{"formula": "TaPtS2Se2", "case": "nanosheet", "xc": "LDA", "D(E) averaged from about 0.4 eV below to about 0.4 eV above EF [states/eV per atom]": 0.482}
{"formula": "Sn4GeSSe9", "sg": "P1", "xc": "rVV10", "a-axis length [Å]": 3.880, "length of lattice vector b [Å]": 9.023, "cell parameter along the c axis [Å]": 11.84}
{"formula": "BaMo2F8", "sg": "Immm", "case": "(010) slab, 12.5 Å thin film", "xc": "r2SCAN+D3(BJ)", "remark": "not the ground state", "surface energy σ [J/m²]": 0.2}
{"formula": "Pd2NiSb6", "sg": "P-31m", "case": "(10-10) slab, 22.9 Å thin film", "xc": "MACE-MPA-0 (machine-learned potential)", "surface energy σ [J/m²]": 0.6}
{"formula": "Sr3ScTi2O9", "sg": "P-3m1", "case": "F substituting for O (next to 2 Ti), 1 in 18", "xc": "HSE06", "D(E) averaged from about 0.4 eV below to about 0.4 eV above EF [states/eV per atom]": 0.225}
{"formula": "PbAt2", "sg": "R-3m", "case": "nanosheet, 2-layer", "xc": "rev-vdW-DF2", "ionization potential (IP) [eV]": 5.9}
{"formula": "Y5SiSe4", "sg": "I4/m", "xc": "PBEsol", "D(E) averaged from about 0.2 eV below to about 0.2 eV above EF [states/eV per atom]": 0.404, "Hill shear modulus [GPa]": 47.15, "E_VRH [GPa]": 118.7, "C11 [GPa]": 176.5, "C12 [GPa]": 44.37, "C13 [GPa]": 21.92}
{"formula": "HfPtPdCu", "sg": "I-4m2", "case": "neutral Cu antisite on the Pt site (Cu_Pt), 32-atom host supercell, chemical potentials taken from the elemental phases", "xc": "PBEsol", "defect formation enthalpy ΔHf [eV]": 1.6}